LaCl (R-3m): calculated and measured properties

Lattice constant a. Calculations give 4.039 Å with r²SCAN+D3(BJ). Experiment gives 4.103 Å (ZrBr type, single crystal, X-ray diffraction).